Calculated properties

Task: estimate the r²SCAN+rVV10 result for the (100) surface of HfNiGe2 [Pmn21] (3.9 Å film).
Answer: average DOS within approximately ±0.2 eV of the Fermi level 0.354 states/eV per atom

Task: estimate the BEEF-vdW result for Y2PdGa2 [C2/m].
Answer: average DOS within approximately ±0.2 eV of the Fermi level 0.735 states/eV per atom